Calculated properties

BN in the cubic F-43m structure with 6.25% of the N atoms replaced by Si (5.3×10²¹ cm⁻³), periodic doping, neutral charge state, lattice vectors held at pristine r2SCAN values, -43m symmetry at the dopant, SOC off by r2SCAN (remark: not checked against measurements; another form is close in energy, and other methods may prefer it; its carriers are neither clearly free nor bound; the valence band edge is ill-defined) => calculated band center of the minority-spin Si p states within the gap relative to E_VBM 1.62 eV, calculated minority-spin Si p in-gap band minimum relative to the VBM 1.32 eV, calculated maximum energy of the minority-spin Si p-derived gap states above the VBM 1.91 eV, filling of the minority-spin silicon p level in the gap 86 %, fraction on the silicon atom of the minority-spin Si p level in the gap 28 %